Compound  Symmetry  Functional  Median photon energy of the optical transitions [eV]
Ba3MoO6  C2/m  DFT-PBEsol  6.824
ordered Cs$_{0.5}$K$_{0.5}$CaSb  P4mm, No. 99  MVS  4.298